1. initially clean amorphous HfO2 with 0.8 O atoms per nm² replaced by S, reaction O(surface) + H2S(g) → S(surface) + H2O(g), cell area 1.20 nm²: HSE06//r²SCAN+rVV10 (remark: not checked against measurements; one patch of a glass that a learned potential made) average reaction energy from zero to this coverage -0.45 eV
2. the reaction CCHCHCHCHC* + O* → CCHCHCCHC* + OH* on Ru(10-11): rev-vdW-DF2 length of the breaking C-H bond in the transition state 1.42 Å, H-O separation at the saddle point for the nascent bond 1.32 Å, magnitude of the imaginary vibrational wavenumber at the saddle point, slab kept rigid 1528 cm⁻¹, net Bader charge on the adsorbate in the activated complex -2.03 e, zero-point energy correction to the forward activation energy -0.12 eV
3. adsorbate-free Mo(110), O atom (in C5O5W; bonded to C, and to Mo of the surface) of the adsorbed product of the step W(CO)6 → W(CO)5* + CO*, adsorbed at a surface density of 0.89 × 10¹⁴ per cm²: r²SCAN on r²SCAN+rVV10 geometries (remark: the product may have lower forms) initial-state Bader charge of O (no core hole) -1.14 e, Bader atomic charge q(O) in the core-hole final state, hole charge counted -0.76 e, ΔN_Bader of the adsorbate (core-hole state minus ground state, overestimates charge transfer) 0.87
4. Ti(CH3CH(CH3)O)(CH3C(CH3)O) adsorbed on Al-terminated γ-TiAl(110): RPBE//rev-vdW-DF2 (remark: the same calculation in rev-vdW-DF2 missed its lab check; may include the slab's own magnetism) E_form using solid Ti and CH4, H2O and H2 gases as references 3.57 eV